First-principles data

With transition-state theory on ωB97M-V//r²SCAN+rVV10 with a CCSD(T) cluster correction, we obtain for the reaction O-H* + AlMe3 → O-AlMe2* + CH4 (first ligand exchange) on α-quartz SiO2(0001) with 9.7 geminal silanols per nm² (1.44 nm² cell) (remark: r2SCAN+rVV10 missed its lab check on barriers) a log10 of the rate coefficient in s⁻¹ for crossing the barrier out of the adsorbed state at 300 °C of 5.9 and a log10 of the rate coefficient in s⁻¹ for crossing the barrier out of the adsorbed state at 400 °C of 6.9.